[transition-state theory on ωB97M-V//r2SCAN+rVV10] amorphous HfO2 with 6.7 OH per nm², reaction O-H* + GaMe3 → O-GaMe2* + CH4 (GaMe3 = trimethylgallium) at a full inhibitor layer of aniline (bound by aniline + OH* → C6H6N* + H2O; 4.2 per nm²), less one molecule per cell,, 1.19 nm² cell, gas at 10 Pa (remark: not checked against measurements; one patch of a glass that a learned potential made; with estimated vibrations): log10(net TOF / s⁻¹) at 150 °C, without competing reactions = -1.1, log10(net TOF / s⁻¹) at 250 °C, without competing reactions = -1.6, log10(net TOF / s⁻¹) at 350 °C, without competing reactions = -1.8
[transition-state theory on r2SCAN+rVV10] bare Ru(0001), reaction [C4H10Si]* + Ru(tmm)(CO)3 → [C4H10Si]Ru(tmm)(CO)2* + CO (Ru(tmm)(CO)3 = tricarbonyl(trimethylenemethane)ruthenium) at a full inhibitor layer of butylsilane (bound by SiH3(nBu) → SiC4H10* + H2; 6.3 per nm²), 1.57 nm² cell, gas at 10 Pa (remark: not checked against measurements; from a constrained structure, not a true saddle; the final products' energy is unknown; the reference layer relaxed to a lower form; with estimated vibrations): log10(net TOF / s⁻¹) at 150 °C, without competing reactions = -110.6, log10(net TOF / s⁻¹) at 250 °C, without competing reactions = -89.7, log10(net TOF / s⁻¹) at 350 °C, without competing reactions = -75.5